First-principles data

According to r2SCAN+rVV10, tellurium-site phosphorus (site 1 of 2) in Se2Te4W3 [#187] (sublattice concentration 1/16) has a lattice constant a of 3.442 Å, a lattice constant c of 21.43 Å, a mean distance from the doped site to its 3 nearest neighbours of 2.389 Å and a change in volume per atom of -1.042 %.